Computed values

formula	symmetry	system	method	remark	highest phonon wavenumber at q = 0 (without LO–TO splitting) [cm-1]
GaScAg2SSe3	P1, No. 1	-	DFT (r2SCAN)	without LO-TO splitting	350
NbMo5PtAl	Pmm2	-	PET-MAD-S 1.6 (machine-learned potential)	without LO-TO splitting	331
K3InI4	I4/mmm	+3% uniaxial strain along [100]	DFT (PBEsol)	without LO-TO splitting	114
ordered SrCuGe0.5Si0.5	P4mm, No. 99	-	PET-OMat-S (machine-learned potential)	without LO-TO splitting	255
Sc3Se2S	Immm	+2% uniaxial strain along [001]	DFT (PBEsol)	without LO-TO splitting	371
GaBP2	P3m1, No. 156	-	DFT (r2SCAN)	without LO-TO splitting	714
TaMo3S4Se2Te2	P3m1	-	rVV10	without LO-TO splitting	413
VTaSiC3	P3m1, No. 156	-	DFT (r2SCAN)	without LO-TO splitting	764